Simulation summary

Within r2SCAN, GaRbBr6 (P1) is found to have a lowest zone-centre optic mode frequency (negative when imaginary) of 17.37 1/cm.
MgZn3Zr4Rh4 (I4mm) was studied in r2SCAN, where its volume equals 17 Å^3/atom.
NiWO4 (P2/c) (+3% biaxial strain in the (100) plane, other dimensions held) was studied in PBEsol (remark: not the ground state), where its lowest zone-centre optic mode frequency (negative when imaginary) equals 84.12 1/cm.
Within PET-OMAD-S+D3(BJ) (machine-learned potential), Be4HgS5 (I-4m2) (uniaxial strain ∥ [110]: -2%) is found to have a strain-induced change in total energy of 1.665 meV per atom and an applied uniaxial stress (σ > 0 for tension) of -1.690 GPa.
In experiments on KN3 (I4/mcm), the formation enthalpy is -0.33 kcal/mol. Within PET-MAD-S 1.6 (machine-learned potential), KN3 (R-3m) is found to have a formation energy per atom of -0.2 eV per atom.
Within SCAN+rVV10, SbAsSSe2 (C2/m) is found to have a volume of 24 Å^3/atom.
Within HSE12+SOC, YSi2 (C2/m) is found to have a density of states within about 0.2 eV of the Fermi energy of 0.261 states/eV per atom.
In the lab, unstrained CdTe (F-43m) shows a band gap of 1.45 eV (298 K). Within MN15, cubic CdTe (+3% shear, axes [001] and [110]) is found to have a theoretical direct band gap of 2.331 eV, a strain-induced change in total energy of 1.723 meV per atom and a shear stress of 0.541 GPa.
SnGeIn2S5 (R3m) was studied in rVV10, where its C33 equals 41.65 GPa, its C44 equals 14.07 GPa and its Poisson's ratio from the Hill-averaged bulk and shear moduli equals 0.314.
PdPtScY (F-43m) was studied in vdW-DF2, where its density of states within about 0.2 eV of the Fermi energy equals 0.701 states/eV per atom and its average electron speed at the Fermi level equals 5.388 10⁵ m/s.
Within PBEsol, HgSb2Se2Cl2 (C2/m) (biaxially strained by +0.8% in the (001) plane) is found to have a strain-induced change in total energy of 0.491 meV per atom and a ⟨σ∥⟩ (tension positive) of 0.354 GPa.
Within Stillinger-Weber (force field), Zn4S2SeTe (R3m) is found to have a Hill shear modulus of 36.09 GPa, a VRH-averaged elastic modulus E of 96.45 GPa, a C11 of 170.2 GPa, a C12 of 82.84 GPa, a C13 of 64.44 GPa and a C33 of 132.0 GPa.
Within MACE-MPA-0 (machine-learned potential), NbZrLaO6 (P312) is found to have a formation energy per atom of -3.3 eV per atom.
Within PBEsol, AgAuZr4 (P4/mmm) is found to have a density of states within about 0.2 eV of the Fermi energy of 0.596 states/eV per atom, a Hill shear modulus of 43.43 GPa, a VRH-averaged elastic modulus E of 116.5 GPa, a C11 of 178.5 GPa, a C12 of 70.35 GPa and a C13 of 113.4 GPa.
Within PBEsol, ordered Ba0.2Ca0.8Te (C2/m) (biaxially strained by -4.5% in the (001) plane) is found to have a volume of 31 Å^3/atom.
AgZn2B (R3m) was studied in PBEsol, where its volume equals 13 Å^3/atom.